Simulation summary

With r2SCAN, we obtain for a neutral iridium monovacancy (V(Ir)) in SrIr2Si2 (space group I4/mmm) (supercell of 25 atoms) a near-Fermi-level density of states (DOS, window half-width ≈ 0.4 eV) of 0.286 states/eV per atom. Calculations on neutral antisite gallium on the aluminum sublattice (Ga(Al)) (4-fold site) in Sr2Au4GaAl3 (space group P-4m2) (supercell of 30 atoms) with r2SCAN yield a near-Fermi-level density of states (DOS, window half-width ≈ 0.4 eV) of 0.423 states/eV per atom. Calculations on a substitutional copper impurity at the silver site (Cu(Ag)) in Ru6IrAg (space group P4/mmm) (1 out of 4) with PBEsol yield a near-Fermi-level density of states (DOS, window half-width ≈ 0.4 eV) of 1.160 states/eV per atom. Calculations on U2PN2 (space group I4/mmm) with PBEsol+SOC (remark: doubtful: the cells may be in different spin or electronic states, so their differences needn't come from the stated change) yield a near-Fermi-level density of states (DOS, window half-width ≈ 0.4 eV) of 1.474 states/eV per atom. With r2SCAN, we obtain for a neutral B interstitial in ScPd14Zn (space group P4/mmm) (32-atom cell) a near-Fermi-level density of states (DOS, window half-width ≈ 0.4 eV) of 0.884 states/eV per atom. With optPBE-vdW, we obtain for BaPt2P (space group I41/amd) a near-Fermi-level density of states (DOS, window half-width ≈ 0.4 eV) of 0.375 states/eV per atom. With HSE03, we obtain for a substitutional molybdenum impurity at the germanium site (Mo(Ge)) in Hf5Ge3 (space group P63/mcm) (1 out of 12) a near-Fermi-level density of states (DOS, window half-width ≈ 0.4 eV) of 0.466 states/eV per atom. Calculations on a neutral Ni-on-Co antisite in Co4NiSi5 (space group P4/m) (30-atom cell) with MS0 yield a near-Fermi-level density of states (DOS, window half-width ≈ 0.4 eV) of 0.402 states/eV per atom, a spin polarization near the Fermi level of -18.38 %, a M_tot per cell of 5.181 μB and a maximum local spin moment of 0.781 μB. With MVS, we obtain for GeBi3O7 (space group C2221) a near-Fermi-level density of states (DOS, window half-width ≈ 0.4 eV) of 0.262 states/eV per atom. Calculations on a substitutional gallium impurity at the germanium site (Ga(Ge)) (next to 5 Ni and 4 Pt) in PtNi3Ge2 (space group P4mm) (1 out of 8) with r2SCAN yield a near-Fermi-level density of states (DOS, window half-width ≈ 0.4 eV) of 0.263 states/eV per atom. With r2SCAN+rVV10, we obtain for a neutral cobalt monovacancy (V(Co)) in W2CoPt (space group I4/mmm) (supercell of 36 atoms) a near-Fermi-level density of states (DOS, window half-width ≈ 0.4 eV) of 0.636 states/eV per atom. With r2SCAN+SOC, we obtain for La2ScRh4Ge3 (space group C222) a near-Fermi-level density of states (DOS, window half-width ≈ 0.4 eV) of 0.572 states/eV per atom.